Crystal, Case, Functional, Remark, "Common logarithm of the net per-site reaction rate in s⁻¹ at 150 °C, competition from other reactions ignored", "Common logarithm of the net per-site reaction rate in s⁻¹ at 250 °C, competition from other reactions ignored", "Common logarithm of the net per-site reaction rate in s⁻¹ at 350 °C, competition from other reactions ignored"
a-SiO2 with an OH site density of 4.1 sites/nm², "reaction Ru(acac)2(CO)2 → Ru(acac)2(CO)* + CO (Ru(acac)2(CO)2 = bis(acetylacetonato)dicarbonylruthenium) at a full inhibitor layer of acetic acid (bound by AcOH + OH* → C2H3O2* + H2O; 3.4 per nm²), 1.45 nm² surface unit cell, gas-phase pressure of 10 Pa", transition-state theory on rev-vdW-DF2//r2SCAN+rVV10, not checked against measurements; an unconfirmed saddle; crowded by its periodic images; one patch of a glass that a learned potential made; the separated products may be too high; the slab has a lower form; with estimated vibrations, -21.0, -17.7, -15.5